DFT-HSE06 run on alpha-Si3N4, Pd(i) finished: distance between Pd and its nearest neighbor N in the +2 charge state = 2.10 angstrom, distance between Pd and its nearest neighbor N in the +1 charge state = 2.22 angstrom, distance between Pd and its nearest neighbor N in the 0 charge state = 2.31 angstrom, distance between Pd and its nearest neighbor N in the -2 charge state = 2.33 angstrom, distance between Pd and its nearest neighbor Si in the -4 charge state = 2.35 angstrom
r2SCAN+rVV10 run on hexagonal BN, Pd(B) finished: distance between Pd and its nearest neighbor N in the +1 charge state = 1.93 angstrom, off-centre displacement of the Pd atom at charge +1 = 1.19 angstrom, distance between Pd and its nearest neighbor N in the 0 charge state = 1.93 angstrom, off-centre displacement of the Pd atom at charge 0 = 1.31 angstrom, distance between Pd and its nearest neighbor N in the -1 charge state = 2.05 angstrom, off-centre displacement of the Pd atom at charge -1 = 1.31 angstrom